We ran GGA-PBEsol on niobium incorporated on the zinc sublattice in zincite (zinc oxide) (charge state +3) and found that its on-site force constant of Nb (softest direction) is 36.4 eV/Å², its on-site force constant of Nb (intermediate direction) is 41.5 eV/Å² and its on-site force constant of Nb (stiffest direction) is 41.5 eV/Å².

When niobium incorporated on the carbon sublattice in 4H-silicon carbide [P6_3mc] (4H structure, niobium relaxes away from the quasi-cubic carbon site, net charge +2, 1 electron unpaired) is calculated with GGA-PBEsol (remark: from a small supercell, whose images affect the defect strongly), the on-site force constant of Nb (softest direction) is 15.4 eV/Å², the on-site force constant of Nb (intermediate direction) is 20.0 eV/Å² and the on-site force constant of Nb (stiffest direction) is 34.1 eV/Å².